Simulation summary

[optB86b-vdW] Hf2TiCoV4Ge4 [Amm2]: density of states within about 0.4 eV of the Fermi level = 0.768 states/eV per atom
[DFT-r2SCAN] Be3Zn2MgAs3H3 [R3, no. 146]: density of states within about 0.4 eV of the Fermi level = 0.097 states/eV per atom, highest zone-centre vibration of the computed cell = 1531 cm⁻¹
[DFT (LDA)] Ga3In3NAs5 [Pmm2, no. 25]: density of states within about 0.4 eV of the Fermi level = 0.072 states/eV per atom
[DFT-HSE06] PtCuRu2O8 [Immm, no. 71]: density of states within about 0.4 eV of the Fermi level = 0.256 states/eV per atom
[SOGGA] Ni2PdRhGe2 [P4mm, no. 99]: density of states within about 0.4 eV of the Fermi level = 0.429 states/eV per atom
[DFT-r2SCAN] Pt4La4SbP3 [Imm2, no. 44]: density of states within about 0.4 eV of the Fermi level = 0.381 states/eV per atom
[DFT (LDA)] SnAlZn2Ba [Fmm2, no. 42]: density of states within about 0.4 eV of the Fermi level = 0.352 states/eV per atom
[DFT-r2SCAN] Nb4Ni4SiGe3 [I4mm]: density of states within about 0.4 eV of the Fermi level = 0.694 states/eV per atom
[optB86b-vdW+SOC] VPt3 [Pm-3m]: density of states within about 0.4 eV of the Fermi level = 1.063 states/eV per atom, largest spin moment on one atom = 1.392 μB, largest orbital moment on one atom, in size = 0.036 μB [observed: VPt3 (phase not stated): ordered moment 1 μB (for V, 1.7 K, atomically ordered)]
[DFT-r2SCAN] NiScGe [Pnma, no. 62]: density of states within about 0.4 eV of the Fermi level = 0.460 states/eV per atom
[DFT (LDA)] AgSrAs [P-6m2, no. 187]: density of states within about 0.4 eV of the Fermi level = 0.203 states/eV per atom
[DFT-PBEsol] CrV5 [Cmmm, no. 65]: density of states within about 0.4 eV of the Fermi level = 1.410 states/eV per atom, shear modulus (Hill average) = 31.93 GPa, Young's modulus (Hill average) = 91.15 GPa, Poisson's ratio (Hill average) = 0.427, longitudinal speed of sound in a polycrystal = 6.107 km/s, transverse speed of sound in a polycrystal = 2.177 km/s
[DFT (LDA)] Ni8WMo [P4/m, no. 83]: density of states within about 0.4 eV of the Fermi level = 1.011 states/eV per atom
[DFT (LDA)] cubic Zr2C [Fd-3m, no. 227]: density of states within about 0.4 eV of the Fermi level = 0.481 states/eV per atom
[r2SCAN+D3(BJ)-ATM] WSi5C6 [P3m1, no. 156]: density of states within about 0.4 eV of the Fermi level = 0.163 states/eV per atom
[BEEF-vdW] RuNi5Nb4Ti2 [I4mm, no. 107]: density of states within about 0.4 eV of the Fermi level = 0.998 states/eV per atom
[AM05] PdSrGe3 [Fmm2, no. 42]: density of states within about 0.4 eV of the Fermi level = 0.327 states/eV per atom
[MS0] Sn3Sc3Sr2BaH3 [R32, no. 155]: density of states within about 0.4 eV of the Fermi level = 0.384 states/eV per atom
[DFT (LDA)] Al3Ti [P-1, no. 2]: density of states within about 0.4 eV of the Fermi level = 0.442 states/eV per atom
[AM05] In3WNb2Hf6 [Cmmm, no. 65]: density of states within about 0.4 eV of the Fermi level = 0.808 states/eV per atom
[DFT-HSE06] FeCoTe2 [P-3m1]: density of states within about 0.4 eV of the Fermi level = 0.489 states/eV per atom
[DFT-PBEsol] Ge2Sn4SiC [Amm2, no. 38]: density of states within about 0.4 eV of the Fermi level = 0.244 states/eV per atom, shear modulus (Hill average) = 26.19 GPa, Young's modulus (Hill average) = 68.60 GPa, highest zone-centre vibration of the computed cell = 495.3 cm⁻¹, Poisson's ratio (Hill average) = 0.309, longitudinal speed of sound in a polycrystal = 4.145 km/s
[WC] CdPt2La2 [C2/m, no. 12]: density of states within about 0.4 eV of the Fermi level = 0.699 states/eV per atom
[WC] Ga3NiZr2 [R-3m, no. 166]: density of states within about 0.4 eV of the Fermi level = 0.816 states/eV per atom
[r2SCAN+SOC] W4V3NbZr4 [P2/m, no. 10]: density of states within about 0.4 eV of the Fermi level = 1.110 states/eV per atom
[DFT (LDA)] Mo4S7Te [R3m]: density of states within about 0.4 eV of the Fermi level = 0.566 states/eV per atom
[DFT (LDA)] InAu [P4/nmm, no. 129]: density of states within about 0.4 eV of the Fermi level = 0.307 states/eV per atom
[r2SCAN+SOC] Mn2OsC6As6 [P-31m]: density of states within about 0.4 eV of the Fermi level = 0.138 states/eV per atom, largest spin moment on one atom = 4.239 μB, largest orbital moment on one atom, in size = 0.027 μB
[rVV10] TiZr3Se2Te6 [P2/m, no. 10], +1% isotropic strain within the (001) plane: density of states within about 0.4 eV of the Fermi level = 0.393 states/eV per atom, energy relative to the unstrained cell = 1.142 meV/atom, mean in-plane stress, positive in tension = 0.638 GPa
[SG4] Al2TiSr3O9 [P-3m1, no. 164], +1% isotropic strain within the (0001) plane: density of states within about 0.4 eV of the Fermi level = 0.564 states/eV per atom, energy relative to the unstrained cell = 2.165 meV/atom, mean in-plane stress, positive in tension = 3.255 GPa
[vdW-DF2] La6InAgZn4 [I4/mmm], +2.4% uniaxial strain along [001]: density of states within about 0.4 eV of the Fermi level = 1.127 states/eV per atom, energy relative to the unstrained cell = 1.850 meV/atom, uniaxial stress, positive in tension = 0.768 GPa
[DFT-HSE06] cubic NbBaO3: density of states within about 0.4 eV of the Fermi level = 0.208 states/eV per atom